Computed values

Rb3Ce2NdS6 in C2/m
functional: r2SCAN+rVV10
⟨q_Bader⟩(Rb): 0.80 e
⟨q_Bader⟩(Ce): 1.89 e
⟨q_Bader⟩(Nd): 1.96 e
⟨q_Bader⟩(S): -1.36 e

MnW2VB4 in Pmm2
functional: r²SCAN
⟨q_Bader⟩(V): 1.18 e
⟨q_Bader⟩(W): 0.75 e
⟨q_Bader⟩(Mn): 0.74 e
⟨q_Bader⟩(B): -0.85 e

CdHg2Ti in P4/mmm
functional: r²SCAN
⟨q_Bader⟩(Ti): 1.26 e
⟨q_Bader⟩(Hg): -0.68 e
⟨q_Bader⟩(Cd): 0.10 e

Bi2Ca4O in P2_1/m
functional: r2SCAN+rVV10
⟨q_Bader⟩(Ca): 1.41 e
⟨q_Bader⟩(Bi): -2.07 e
⟨q_Bader⟩(O): -1.49 e

Zn3RaCs2F12 in R-3m
functional: r²SCAN
⟨q_Bader⟩(Cs): 0.95 e
⟨q_Bader⟩(Ra): 1.78 e
⟨q_Bader⟩(Zn): 1.67 e
⟨q_Bader⟩(F): -0.72 e

C8H13NO3S in P21
functional: r2SCAN+rVV10
⟨q_Bader⟩(C): 0.14 e
⟨q_Bader⟩(H): 0.03 e
⟨q_Bader⟩(O): -1.33 e
⟨q_Bader⟩(N): -1.35 e
⟨q_Bader⟩(S): 3.77 e

Sn5InAu4 in Immm
functional: r²SCAN
⟨q_Bader⟩(Au): -0.93 e
⟨q_Bader⟩(In): 0.69 e
⟨q_Bader⟩(Sn): 0.61 e

IrBiBr6 in C2
functional: r2SCAN+rVV10
⟨q_Bader⟩(Bi): 1.50 e
⟨q_Bader⟩(Ir): 0.69 e
⟨q_Bader⟩(Br): -0.37 e

Sc2ZrRu3 in P4/mmm
functional: r²SCAN
⟨q_Bader⟩(Sc): 1.50 e
⟨q_Bader⟩(Zr): 1.51 e
⟨q_Bader⟩(Ru): -1.50 e

La2InSi2 in Pbam
functional: r²SCAN
⟨q_Bader⟩(La): 1.35 e
⟨q_Bader⟩(In): -0.55 e
⟨q_Bader⟩(Si): -1.08 e

ScCoAc2O6 in C2/m
functional: r2SCAN+U
⟨q_Bader⟩(Co): 1.52 e
⟨q_Bader⟩(Sc): 2.03 e
⟨q_Bader⟩(Ac): 2.27 e
⟨q_Bader⟩(O): -1.35 e

ZnCrSnSe4 in Imma
functional: r²SCAN
⟨q_Bader⟩(Zn): 0.84 e
⟨q_Bader⟩(Cr): 1.24 e
⟨q_Bader⟩(Sn): 1.23 e
⟨q_Bader⟩(Se): -0.83 e

Sn2ClF3 in P213
functional: r²SCAN
⟨q_Bader⟩(Sn): 1.56 e
⟨q_Bader⟩(Cl): -0.74 e
⟨q_Bader⟩(F): -0.79 e

Mg4BaGe3 in P4/mmm
functional: r²SCAN
⟨q_Bader⟩(Ba): 1.21 e
⟨q_Bader⟩(Mg): 1.51 e
⟨q_Bader⟩(Ge): -2.42 e

Cs2CaSnCl6 in Fm-3m
functional: r2SCAN+rVV10
⟨q_Bader⟩(Cs): 0.89 e
⟨q_Bader⟩(Ca): 1.57 e
⟨q_Bader⟩(Sn): 1.37 e
⟨q_Bader⟩(Cl): -0.79 e

Al4PtThGe2 in R-3m
functional: r²SCAN
⟨q_Bader⟩(Th): 1.69 e
⟨q_Bader⟩(Pt): -4.58 e
⟨q_Bader⟩(Al): 1.88 e
⟨q_Bader⟩(Ge): -2.31 e

Au2PtIn in I-4m2
functional: r²SCAN
⟨q_Bader⟩(Au): -0.28 e
⟨q_Bader⟩(Pt): -0.46 e
⟨q_Bader⟩(In): 1.02 e

AlPbCsTe3 in Cmcm
functional: r2SCAN+rVV10
⟨q_Bader⟩(Cs): 0.78 e
⟨q_Bader⟩(Pb): 0.78 e
⟨q_Bader⟩(Al): 1.92 e
⟨q_Bader⟩(Te): -1.16 e

RuV2Nb in P4/mmm
functional: r²SCAN
⟨q_Bader⟩(Nb): 0.15 e
⟨q_Bader⟩(V): 0.68 e
⟨q_Bader⟩(Ru): -1.52 e

Ca2Cu3AgSn4 in P-4m2
functional: r²SCAN
⟨q_Bader⟩(Ca): 1.43 e
⟨q_Bader⟩(Cu): -0.43 e
⟨q_Bader⟩(Ag): -0.52 e
⟨q_Bader⟩(Sn): -0.26 e

Ti5PdPt4 in P4/mmm
functional: r²SCAN
⟨q_Bader⟩(Ti): 1.38 e
⟨q_Bader⟩(Pd): -1.23 e
⟨q_Bader⟩(Pt): -1.42 e

RhZr3 in I-42m
functional: r²SCAN
⟨q_Bader⟩(Zr): 0.80 e
⟨q_Bader⟩(Rh): -2.41 e

ZnMgLa2Te5 in Cmc2_1
functional: r2SCAN+rVV10
⟨q_Bader⟩(La): 1.73 e
⟨q_Bader⟩(Mg): 1.64 e
⟨q_Bader⟩(Zn): 0.55 e
⟨q_Bader⟩(Te): -1.13 e

WPdRb2S4 in Fddd
functional: r2SCAN+rVV10
⟨q_Bader⟩(Rb): 0.84 e
⟨q_Bader⟩(Pd): 0.03 e
⟨q_Bader⟩(W): 1.67 e
⟨q_Bader⟩(S): -0.84 e